First-principles data

the reaction TiCpCl3* + H* → TiCpCl2* + HCl* on Si-terminated C54-TiSi2(111)
functional: harmonic transition-state theory on r2SCAN+rVV10//rev-vdW-DF2
remark: the same calculation in rev-vdW-DF2 missed its lab check on barriers; only an estimate, as no saddle converged
log10(kf/s⁻¹) at 200 °C, per site at unit coverages: 2.0
log10(kf/s⁻¹) at 300 °C, per site at unit coverages: 3.8
log10(kf/s⁻¹) at 400 °C, per site at unit coverages: 5.0
log10 of the reverse rate constant in s⁻¹ at 300 °C, per site at unit coverages: 10.2